With PET-OMAD-S (machine-learned potential), we obtain for Au₅Cu₄Bi [P3m1, No. 156] a cell volume per atom of 16.8 Å³ per atom.
Calculations on C₆H₆AlIO₂ [P1̄, No. 2] with rVV10 yield an E_form of -0.48 eV/atom.
With PBEsol+SOC, we obtain for Lu2Pt5Si2 [P4/mmm] an electronic density of states near the Fermi level (within about 0.2 eV) of 0.340 states/eV per atom.
Calculations on GdVO₄ (gadolinium vanadate) [I4₁/amd, No. 141] with LDA+U+SOC yield a largest local spin magnetic moment μ_spin of 6.811 Bohr magnetons and a largest orbital moment magnitude on any atom of 0.013 Bohr magnetons.
Calculations on FeCoNi₆ [Cmcm, No. 63] (+1% isotropic strain within the (010) plane) with MEAM (force field) yield a strain energy E_s of 1.568 meV per atom and a mean in-plane stress (negative in compression) of 2.229 GPa.
Calculations on ordered SnZnTe₀.₇₅Se₁.₂₅ [Cmm2, No. 35] (Cmm2 ordered phase, 42% dissimilar pairs) with vdW-DF yield an electronic density of states near the Fermi level (within about 0.4 eV) of 0.106 states/eV per atom.
With r2SCAN meta-GGA, we obtain for MgVGaO₄ [Imma, No. 74] an E_form of -2.61 eV/atom.
With GGA-PBEsol, we obtain for ordered AlP₀.₅As₀.₅ [Pmn2₁, No. 31] (under uniaxial strain of +1.2% in the [010] direction) a theoretical E_gap of 1.45 eV.
Calculations on TaRhCoCu [F4̄3m, No. 216] with r2SCAN meta-GGA yield a mass per unit volume of 12.74 g/cc, a mean nearest-neighbor separation of 2.581 Å, a unit-cell parameter a of 5.961 Å and a ⟨d_NN⟩ (Ta site, 8-fold coordination) of 2.581 Å.
With GGA-PBEsol, we obtain for NiPtBi₃ [P2₁/m, No. 11] (under 2 GPa) a cell volume per atom of 22.2 Å³ per atom.
With HSE06 hybrid DFT, we obtain for scheelite-type BaWO4 [I41/a] (-2% biaxial strain in the (100) plane) a theoretical E_gap of 6.28 eV.
Calculations on C2H4Sb4 [P21/c] (+1% biaxial strain in the (010) plane) with r²SCAN+D3(BJ) yield an electronic density of states near the Fermi level (within about 0.4 eV) of 0.143 states/eV per atom, a strain energy E_s of 0.642 meV per atom and a mean in-plane stress (negative in compression) of 0.552 GPa.
With r²SCAN+rVV10, we obtain for Pt₂NiCo₃ [C2/m, No. 12] a magnetization M of 1.19 μ_B/atom.
With r²SCAN+rVV10, we obtain for Sc₂C (discandium carbide) [P3̄m1, No. 164] (-1.5% isotropic strain within the (0001) plane) a cell volume per atom of 17.4 Å³ per atom.
With rev-vdW-DF2, we obtain for O1-nickel dioxide [P3̄m1, No. 164] (starting from the C2/m structure) a cell volume per atom of 9.8 Å³ per atom.
Calculations on PbMn2F6 [P-31m] (spins alternating (11-20) planes) with optB88-vdW yield a largest local spin magnetic moment μ_spin of 4.572 Bohr magnetons and a total energy relative to the ferromagnetically initialized calculation of -5.59 meV per Mn atom.
Calculations on NbSnPtS₆ [P3m1, No. 156] (+3.38% shear, axes [11̄00] and [112̄0]) with HSE06 hybrid DFT yield a theoretical E_gap of 0.00 eV.
Calculations on SrCaZr₃O₈ [Cm, No. 8] with r²SCAN+rVV10 yield a theoretical direct band gap of 4.541 eV.
With RPA@r²SCAN, we obtain for Si2Ge [P63/mmc] an E_form of 0.71 eV/atom.
Calculations on C₂₀H₁₂Br₂N₄O₄ [Cc, No. 9] with rVV10 yield a cell volume per atom of 10.9 Å³ per atom.
Calculations on WS₂ (tungsten disulphide) [P6̄m2, No. 187] with LDA+SOC yield a theoretical direct band gap of 1.672 eV. In experiments on WS2 (P63/mmc), the smallest direct gap is 1.98 eV (300 K, A exciton transition energy, exciton binding not added).
With r2SCAN meta-GGA, we obtain for Sn2Ge3Se5 [Immm] a mass per unit volume of 5.833 g/cc, a mean nearest-neighbor separation of 2.841 Å, a unit-cell parameter a of 4.074 Å, a b-axis lattice constant of 5.794 Å, a lattice parameter c of 20.51 Å and a ⟨d_NN⟩ (Se site, 6-fold coordination) of 2.894 Å.
Calculations on ordered TiSi₀.₇₅Ge₀.₂₅ [P2/m, No. 10] (under uniaxial strain of +1.5% in the [100] direction) with r2SCAN meta-GGA yield an electronic density of states near the Fermi level (within about 0.2 eV) of 0.516 states/eV per atom, a strain energy E_s of 1.338 meV per atom and a σ (uniaxial, tension positive) of 1.698 GPa.
Calculations on FeSn2 [Fddd] (spins ferromagnetic) with AM05 (remark: doubtful: it includes the strain energy of another functional's geometry) yield an E_form of -0.05 eV/atom.